Within CCSD(T)//ωB97X-D3(BJ), the gas-phase dissociation GeH2(PH3) → GeH2 + PH3 (remark: not checked against measurements) is found to have a dissociation energy at 0 K of 0.79 eV. the gas-phase dissociation ZnMe(SiH3) → ZnMe + SiH3 was studied in PBE0-D3(BJ)//ωB97X-D3(BJ) (remark: not checked against measurements), where its dissociation energy at 0 K equals 2.89 eV. cleavage of the CHI2–H bond in gas-phase CH2I2 was studied in B2GP-PLYP-D3(BJ)//ωB97X-D3(BJ) (remark: not checked against measurements), where its dissociation energy at 0 K equals 4.02 eV. Within B2GP-PLYP-D3(BJ)//ωB97X-D3(BJ), cleavage of the (CH3)2CHNHCH(CH2)CH3–H bond in gas-phase HNiPr2 (parent molecule: diisopropylamine) (remark: not checked against measurements) is found to have a dissociation energy at 0 K of 4.22 eV. the gas-phase dissociation MoO2Cl(OEt) → MoO2Cl + OEt was studied in r2SCAN-D4//ωB97X-D3(BJ) (remark: not checked against measurements; a structure keeps a stray imaginary mode), where its dissociation energy at 0 K equals 4.19 eV. cleavage of the YClBr–Cl bond in gas-phase YCl2Br was studied in ωB97M-V//ωB97X-D3(BJ) (remark: not checked against measurements), where its dissociation energy at 0 K equals 5.35 eV. Within PBE0-D3(BJ)//ωB97X-D3(BJ), the gas-phase dissociation Zr(NHMe)(OMe)3 → Zr(NHMe)(OMe)2 + OCH3 (remark: not checked against measurements) is found to have a dissociation energy at 0 K of 4.63 eV. Fe(CO)3(NH3) → Fe(CO)2(NH3) + CO (gas phase) was studied in ωB97M-V//ωB97X-D3(BJ) (remark: not checked against measurements; spin-contaminated), where its dissociation energy at 0 K equals 1.34 eV. Within PBE0-D3(BJ)//ωB97X-D3(BJ), vapor-phase HOCH2CH2OH splitting into two neutral CH2OH species (parent molecule: ethylene glycol) (remark: not checked against measurements) is found to have a dissociation energy at 0 K of 3.43 eV. Within CCSD(T)//ωB97X-D3(BJ), the gas-phase dissociation SnH2(vinyl) → SnH2 + C2H3 (remark: not checked against measurements) is found to have a dissociation energy at 0 K of 2.06 eV. Within ωB97M-V//ωB97X-D3(BJ), the gas-phase dissociation BH3(OMe2) → BH2(OMe2) + H (remark: not checked against measurements) is found to have a dissociation energy at 0 K of 4.40 eV. Within B2GP-PLYP-D3(BJ)//ωB97X-D3(BJ), the gas-phase dissociation Ge(NH2)2 → Ge(NH2) + NH2 (remark: not checked against measurements) is found to have a dissociation energy at 0 K of 3.59 eV. cleavage of the RuO–Br bond in gas-phase RuOBr was studied in PBE0-D3(BJ)//ωB97X-D3(BJ) (remark: not checked against measurements; a ground state's spin is unsure), where its dissociation energy at 0 K equals 3.10 eV. Within B2GP-PLYP-D3(BJ)//ωB97X-D3(BJ), cleavage of the CF3CH(O)CF3–H bond in gas-phase (CF3)2CHOH (parent molecule: hexafluoroisopropanol) (remark: not checked against measurements) is found to have a dissociation energy at 0 K of 4.60 eV. the gas-phase dissociation Ir(allyl)(CO) → Ir(CO) + allyl was studied in B2GP-PLYP-D3(BJ)//ωB97X-D3(BJ) (remark: not checked against measurements), where its dissociation energy at 0 K equals 3.14 eV. RhCl(CO) → RhCl + CO (gas phase) was studied in B2GP-PLYP-D3(BJ)//ωB97X-D3(BJ) (remark: not checked against measurements; a ground state's spin is unsure), where its dissociation energy at 0 K equals 2.02 eV. the gas-phase dissociation SiH3(CH2SiMe3) → SiH2(CH2SiMe3) + H was studied in r2SCAN-D4//ωB97X-D3(BJ) (remark: not checked against measurements), where its dissociation energy at 0 K equals 3.69 eV. Within r2SCAN-D4//ωB97X-D3(BJ), the gas-phase dissociation SiF(NMe2)2 → SiF(NMe2) + NMe2 (remark: not checked against measurements) is found to have a dissociation energy at 0 K of 1.93 eV. Within PBE0-D3(BJ)//ωB97X-D3(BJ), the gas-phase dissociation MoO2FCl → MoO2F + Cl (remark: not checked against measurements) is found to have a dissociation energy at 0 K of 4.25 eV. the gas-phase dissociation RhMe(CO)3 → Rh(CO)3 + CH3 was studied in PBE0-D3(BJ)//ωB97X-D3(BJ) (remark: not checked against measurements), where its dissociation energy at 0 K equals 2.31 eV. the gas-phase dissociation ReO2(NMe2) → ReO2 + NMe2 was studied in PBE0-D3(BJ)//ωB97X-D3(BJ) (remark: not checked against measurements), where its dissociation energy at 0 K equals 4.32 eV. Within r2SCAN-D4//ωB97X-D3(BJ), the gas-phase dissociation In(MeCp) → In + MeCp (remark: not checked against measurements) is found to have a dissociation energy at 0 K of 2.98 eV. Within CCSD(T)//ωB97X-D3(BJ), cleavage of the CrOF–O bond in gas-phase CrO2F (remark: not checked against measurements; some of this molecule's thresholds have a large triples correction; spin-contaminated) is found to have a dissociation energy at 0 K of 4.78 eV. cleavage of the RuS2–S bond in gas-phase RuS3 was studied in CCSD(T)//ωB97X-D3(BJ) (remark: not checked against measurements; some of this molecule's thresholds have a large triples correction; a ground state's spin is unsure), where its dissociation energy at 0 K equals 4.09 eV.